First-principles data

silver aluminum disulfide (R3m, #160) / DFT (LDA) / onset of strong absorption (10 per μm): 2.609 eV / reflectance at 589 nm: 28.83 % / refractive index at 589 nm: 3.314 / extinction coefficient at 589 nm: 0.122 / refractive index at 193 nm: 2.450 / extinction coefficient at 193 nm: 1.984 [measured: AgAlS2 (chalcopyrite, I-42d): refractive index = 2.3]
W3MoO12 (I4mm), -2.4% uniaxial strain along [100] / TASK / onset of strong absorption (10 per μm): 2.479 eV / reflectance at 589 nm: 21.43 % / refractive index at 589 nm: 2.720 / refractive index at 193 nm: 1.328 / extinction coefficient at 193 nm: 1.299
MgK$_2$Cl$_2$I$_2$ (I4/mmm, #139), at 1 GPa / hybrid DFT (HSE06) / onset of strong absorption (10 per μm): 6.088 eV / reflectance at 589 nm: 8.066 % / refractive index at 589 nm: 1.793 / extinction coefficient at 589 nm: 0.000 / refractive index at 193 nm: 2.379 / extinction coefficient at 193 nm: 0.207
MgHg2S3 (Cm), Imm2 order / DD-PBE0 / onset of strong absorption (10 per μm): 2.720 eV / reflectance at 589 nm: 20.69 % / refractive index at 589 nm: 2.634 / extinction coefficient at 589 nm: 0.281 / refractive index at 193 nm: 2.417 / extinction coefficient at 193 nm: 0.941
GaCd$_2$CuS$_4$ (Pmn2$_1$, #31), in the CuCd$_2$GaSe$_4$ lattice / DFT-PBEsol / onset of strong absorption (10 per μm): 1.933 eV / reflectance at 589 nm: 27.26 % / refractive index at 589 nm: 3.028 / refractive index at 193 nm: 2.105 / extinction coefficient at 193 nm: 1.716
alpha-tungstic oxide (P4/ncc, #130), uniaxial strain ε = -1.5% along [001] / DFT-PBEsol (remark: doubtful: the cell's symmetry or starting geometry may have kept it from a lower structure) / onset of strong absorption (10 per μm): 1.887 eV / reflectance at 589 nm: 30.25 % / refractive index at 589 nm: 3.228 / extinction coefficient at 589 nm: 0.796 / refractive index at 193 nm: 1.131 / extinction coefficient at 193 nm: 0.430 [measured: unstrained WO3 (P21/c): refractive index = 2.5 (single crystal, 298 K, mean of principal indices, modified Chaulnes method)]
cubic perovskite PbSnO3 (Pm-3m) / RS-DDH / onset of strong absorption (10 per μm): 4.681 eV / reflectance at 589 nm: 15.40 % / refractive index at 589 nm: 2.292 / extinction coefficient at 589 nm: 0.000 / refractive index at 193 nm: 2.074 / extinction coefficient at 193 nm: 1.429
orthorhombic As2CsMg3PZn (Pmm2), under biaxial strain of -1.5% in the (010) plane / SCAN0 / onset of strong absorption (10 per μm): 3.724 eV / reflectance at 589 nm: 21.04 % / refractive index at 589 nm: 2.695 / extinction coefficient at 589 nm: 0.000 / refractive index at 193 nm: 2.008 / extinction coefficient at 193 nm: 2.499
carbon dioxide (R$\bar{3}$m, #166), at 0.5 GPa / r2SCAN+D3(BJ) / onset of strong absorption (10 per μm): 8.429 eV / reflectance at 589 nm: 4.957 % / refractive index at 589 nm: 1.573 / extinction coefficient at 589 nm: 0.000 / refractive index at 193 nm: 1.806 / extinction coefficient at 193 nm: 0.000 [measured: CO2 (cubic) at ambient pressure: refractive index = 1.4 (at 589 nm, solid CO2)]
Nb$_2$Mg$_3$O$_8$ (C2/m, #12), uniaxially strained by -3% along [100], zero transverse strain / hybrid DFT (HSE06) / onset of strong absorption (10 per μm): 6.388 eV / reflectance at 589 nm: 10.06 % / refractive index at 589 nm: 1.929 / extinction coefficient at 589 nm: 0.000 / refractive index at 193 nm: 2.666 / extinction coefficient at 193 nm: 0.171
Sc$_2$BaTe$_4$O$_{12}$ (P$\bar{1}$, #2), uniaxially strained by -3.6% along [100], zero transverse strain / hybrid DFT (HSE06) / onset of strong absorption (10 per μm): 5.026 eV / reflectance at 589 nm: 10.70 % / refractive index at 589 nm: 1.972 / extinction coefficient at 589 nm: 0.000 / refractive index at 193 nm: 2.461 / extinction coefficient at 193 nm: 0.831
2H beta-gallium monoselenide, uniaxial strain ε = -0.5% along [0001] / TASK / onset of strong absorption (10 per μm): 3.852 eV / reflectance at 589 nm: 19.99 % / refractive index at 589 nm: 2.617 / extinction coefficient at 589 nm: 0.000 / refractive index at 193 nm: 1.835 / extinction coefficient at 193 nm: 1.870 [measured: unstrained GaSe (phase not stated): refractive index = 2.75 (single crystal, at 1547 nm)]